linear response in PBEsol gives SrGa4 in I4/mmm, #139 a total EPC strength of 0.32. r2SCAN+rVV10 gives Ag2TeBr6 in C2/m a formation enthalpy of -0.41 eV/atom. HSE06 gives W2PSe4Cl3 in R3, #146 a theoretical direct gap Eg^dir of 2.04 eV. r2SCAN predicts that B2 CsBr has a formation enthalpy of -2.03 eV/atom. Measurements on CsBr (Pm-3m) find a formation enthalpy of -94.3 kcal/mol, or -2.04 eV/atom (CsCl type, 298 K).